DFT results

Compound, Space group, Case, Method, Remark, Result
In5GaAs2Sb4, "Pm, monoclinic", "+1% strain along [010], no Poisson relaxation", DFT (PBEsol), -, "energy relative to the unstrained cell 0.791 meV/atom; uniaxial stress, positive in tension 0.992 GPa"
Cu8Ga, "I4/mmm, tetragonal", [001] axis strained uniaxially by +1%, GFN1-xTB (tight binding), -, "energy relative to the unstrained cell 0.090 meV/atom; uniaxial stress, positive in tension 0.378 GPa"
Ti6W5Al, "Immm, orthorhombic", [100] axis strained uniaxially by -3%, EAM (force field), -, "energy relative to the unstrained cell 10.71 meV/atom; uniaxial stress, positive in tension -6.599 GPa"
CoPt4, I4/mmm, -1.6% biaxial strain in the (001) plane, MACE-MPA-0 (machine-learned potential), -, "energy relative to the unstrained cell 7.457 meV/atom; mean in-plane stress, positive in tension -5.252 GPa"
Pd3Cu7, "C2/m, monoclinic", [001] axis strained uniaxially by -2.4%, MEAM (force field), -, "energy relative to the unstrained cell 3.680 meV/atom; uniaxial stress, positive in tension -4.288 GPa"
FeCo6Ga3, P21/m, +1.5% uniaxial strain along [100], MACE-MPA-0 (machine-learned potential), -, "energy relative to the unstrained cell 1.677 meV/atom; uniaxial stress, positive in tension 2.999 GPa"
Ti6NiAl, "Pm-3, cubic", +0.5% isotropic strain within the (001) plane, MEAM (force field), -, "energy relative to the unstrained cell 0.737 meV/atom; mean in-plane stress, positive in tension 1.442 GPa"
LaSm3N4, "Pm-3m, cubic", [110] axis strained uniaxially by -3.6%, PET-OMat-S (machine-learned potential), -, "energy relative to the unstrained cell 15.89 meV/atom; uniaxial stress, positive in tension -8.538 GPa"
Cs2RbTl3I6, "C2/m, monoclinic", "biaxially strained by -3.6% in the (001) plane, cell otherwise fixed", DFT (PBEsol), -, "energy relative to the unstrained cell 12.00 meV/atom; mean in-plane stress, positive in tension -1.222 GPa"
CdZn7O8, "P3m1, trigonal", -2% isotropic strain within the (11-20) plane, DFT (PBEsol), -, "energy relative to the unstrained cell 5.265 meV/atom; mean in-plane stress, positive in tension -3.226 GPa"
UNi4In, "F-43m, cubic", "+1.5% strain along [110], no Poisson relaxation", SevenNet-0 (machine-learned potential), -, "energy relative to the unstrained cell 1.825 meV/atom; uniaxial stress, positive in tension 2.679 GPa"
In2Ga2SeTe3, "R3m, rhombohedral", "biaxially strained by -3.6% in the (0001) plane, cell otherwise fixed", SevenNet-l3i5 (machine-learned potential), -, "energy relative to the unstrained cell 22.71 meV/atom; mean in-plane stress, positive in tension -3.928 GPa"
InGa2B2Bi5, "R3m, rhombohedral", +1.2% isotropic strain within the (0001) plane, DFT (PBEsol), doubtful, energy relative to the unstrained cell 2.130 meV/atom
CdHgZn2Te4, "Cm, monoclinic", +1% isotropic strain within the (001) plane, r2SCAN meta-GGA, -, "energy relative to the unstrained cell 1.240 meV/atom; mean in-plane stress, positive in tension 0.637 GPa"
Pb5STe2Se2, "Imm2, orthorhombic", [010] axis strained uniaxially by +0.5%, GFN1-xTB (tight binding), -, "energy relative to the unstrained cell 0.575 meV/atom; uniaxial stress, positive in tension 1.343 GPa"
CsRbK2Sr4Bi4, "I4mm, tetragonal", +0.8% isotropic strain within the (001) plane, PET-OMAD-S+D3(BJ) (machine-learned potential), -, "energy relative to the unstrained cell 0.375 meV/atom; mean in-plane stress, positive in tension 0.169 GPa"
Ti7CoCu8, "Pmm2, orthorhombic", [001] axis strained uniaxially by -3%, MACE-MPA-0 (machine-learned potential), -, "energy relative to the unstrained cell 4.608 meV/atom; uniaxial stress, positive in tension -3.780 GPa"
KBe2F5, C2, +0.5% uniaxial strain along [001], r2SCAN meta-GGA, -, "energy relative to the unstrained cell -0.064 meV/atom; uniaxial stress, positive in tension 0.108 GPa"
ScHfTaO6, P-31c, -0.75% biaxial strain in the (0001) plane, PET-OMat-S (machine-learned potential), -, "energy relative to the unstrained cell 1.636 meV/atom; mean in-plane stress, positive in tension -2.845 GPa"
Bi2Se3, P31c, -1% biaxial strain in the (10-10) plane, GFN1-xTB (tight binding), -, "energy relative to the unstrained cell 1.349 meV/atom; mean in-plane stress, positive in tension -0.875 GPa"
CaPb2Te3, "Immm, orthorhombic", [010] axis strained uniaxially by -1%, PET-OMat-S (machine-learned potential), -, "energy relative to the unstrained cell 1.040 meV/atom; uniaxial stress, positive in tension -0.987 GPa"
SiP2O7, "P6_3/m, hexagonal", +1% isotropic strain within the (0001) plane, DFT (PBEsol), -, "energy relative to the unstrained cell 0.663 meV/atom; mean in-plane stress, positive in tension 1.406 GPa"
NiSe2, "C2/m, monoclinic", +2.4% isotropic strain within the (001) plane, PET-OMAD-S (machine-learned potential), -, "energy relative to the unstrained cell 8.263 meV/atom; mean in-plane stress, positive in tension 3.161 GPa"
Pt3O8, R-3, +1% biaxial strain in the (0001) plane, PET-OMAD-S (machine-learned potential), -, "energy relative to the unstrained cell 1.927 meV/atom; mean in-plane stress, positive in tension 2.804 GPa"